formula & symmetry & functional & average distance from Hf to its 14 nearest neighbors [Å] \\
\hline
Hf$_{2}$TiMo$_{9}$ & Immm, No. 71 & r²SCAN & 2.967 \\
ordered Hf$_{3.5}$Ti$_{0.5}$Ru & P1, No. 1 & r²SCAN & 3.155 \\